{"formula": "an isolated pair of neutral Ga and As atoms", "case": "lowest electronic state found, classical scattering by the repulsive part of the potential, by centre-of-mass energy", "xc": "scalar-relativistic LDA", "remark": "not checked against measurements", "momentum-transfer cross section at 100 eV [Å²]": 3.64, "momentum-transfer cross section at 300 eV [Å²]": 2.33, "momentum-transfer cross section at 1000 eV [Å²]": 1.32, "momentum-transfer cross section at 3000 eV [Å²]": 0.677}